{"formula": "LaFCl2", "sg": "R3m", "xc": "SCAN+rVV10", "hole effective mass mh* harmonically averaged over directions [m_0]": 1.123}
{"formula": "Ca2AgBiS4", "sg": "P2/m", "xc": "AM05", "hole effective mass mh* harmonically averaged over directions [m_0]": 0.507}
{"formula": "KZnCoH6", "sg": "P312", "xc": "DFT (r2SCAN)", "hole effective mass mh* harmonically averaged over directions [m_0]": 1.984, "Voigt–Reuss–Hill shear modulus [GPa]": 20.80, "VRH Young's modulus [GPa]": 53.47, "elastic stiffness constant C11 [GPa]": 101.9, "elastic stiffness constant C12 [GPa]": 37.67}
{"formula": "CSe2 (carbon diselenide)", "sg": "P42/mnm", "xc": "r²SCAN+D4", "remark": "doubtful", "hole effective mass mh* harmonically averaged over directions [m_0]": 1.383}
{"formula": "BaSc2Al2O7", "sg": "P63/m", "case": "at 4.5 GPa", "xc": "DFT (PBEsol)", "remark": "doubtful", "hole effective mass mh* harmonically averaged over directions [m_0]": 2.326}
{"formula": "KAgHgS2", "sg": "P1", "xc": "vdW-DF-C09", "remark": "doubtful", "hole effective mass mh* harmonically averaged over directions [m_0]": 0.377}
{"formula": "Zn3S2Se", "sg": "P-4m2", "xc": "DFT (PBEsol)", "hole effective mass mh* harmonically averaged over directions [m_0]": 0.349}
{"formula": "BaCdH4F8", "sg": "F222", "case": "constrained to the SrCdH4F8 lattice", "xc": "hybrid DFT (HSE06)", "remark": "doubtful", "hole effective mass mh* harmonically averaged over directions [m_0]": 3.367}
{"formula": "C16H12N2O8PtS4", "sg": "P-1", "case": "at 2 GPa", "xc": "r²SCAN+rVV10", "remark": "doubtful", "hole effective mass mh* harmonically averaged over directions [m_0]": 9.266}
{"formula": "InTeBr", "sg": "C2/m", "xc": "r²SCAN+D3(BJ)", "hole effective mass mh* harmonically averaged over directions [m_0]": 0.740}
{"formula": "chalcopyrite zinc silicon phosphide", "sg": "I-42d", "case": "biaxial ε∥ = +0.8%, (001) plane", "experiment": "unstrained ZnSiP2 (I-42d): hole mass = 0.4 m_e", "xc": "DFT-LDA", "hole effective mass mh* harmonically averaged over directions [m_0]": 0.262}
{"formula": "Rb2LaBiSe4", "sg": "P2/m", "case": "at 1 GPa", "xc": "DFT (r2SCAN)", "hole effective mass mh* harmonically averaged over directions [m_0]": 0.659, "Voigt–Reuss–Hill shear modulus [GPa]": 21.35, "VRH Young's modulus [GPa]": 54.31, "Poisson's ratio (Voigt–Reuss–Hill average)": 0.272, "longitudinal sound velocity vl (polycrystalline) [km/s]": 3.572}